DFT results

corundum-type vanadium sesquioxide | r2SCAN+D3 | formation enthalpy: -2.7 eV/atom; vs experimental value: formation enthalpy -1219 kJ/mol (298 K)
cubic Cr₃Ir (Pm3̄n) | rVV10 | spin moment of chromium: 0.91 μB